Computed values

According to TASK, an O vacancy near the interface of monoclinic HfO2(001) on amorphous SiO2 (site in the amorphous SiO2 film, 6.2 Å off interface 2, CN = 2 (Si)) (remark: one site in one model; shallow levels aren't counted; includes a wider rearrangement of the stack) has a thermodynamically stable charge state at EF = E_VBM of monoclinic HfO2 of 2 e and a stable charge state at EF = E_CBM of monoclinic HfO2 of 0.00 e.